diamond cubic Si [Fd-3m], Se on Si's site next to a vacancy of Si, charge +1, spin 1/2, about Cs symmetry, nucleus: Si with 3 Si at 2.36 to 2.48 Å, 3.68 Å from the atom with the most spin, mean of 2 alike by PBEsol on HSE06 geometries -> net spin on the atom (in its Voronoi cell) 0.035 electrons